Computed values

HSE06 predicts that Ag<sub>2</sub>HgSnS<sub>2</sub>Se<sub>2</sub> (space group Fmm2) has an average volume per atom of 26.6 Å³/atom. optPBE-vdW predicts that SrAg<sub>2</sub>GaSi (space group C2) has an average volume per atom of 22.2 Å³/atom. PBEsol gives VCr (space group C2/c) an average volume per atom of 11.9 Å³/atom. LDA gives SrAuP (space group P-6m2) an average volume per atom of 21.9 Å³/atom. PET-OMAD-S+D3(BJ) (machine-learned potential) predicts that ZrTiSnS6 (space group P3m1) (-1% uniaxial strain along [11-20]) has an average volume per atom of 19.4 Å³/atom. PET-MAD-S 1.6 (machine-learned potential) predicts that HfZr3GeSi (space group C2) has an average volume per atom of 19.6 Å³/atom. r2SCAN gives Mg<sub>2</sub>CdSe<sub>2</sub>Te (space group Cmc2<sub>1</sub>) (-2% strain applied along the [100] axis) an average volume per atom of 29.0 Å³/atom. PET-OMat-S (machine-learned potential) predicts that WNb (space group Fd-3m) has an average volume per atom of 17.1 Å³/atom.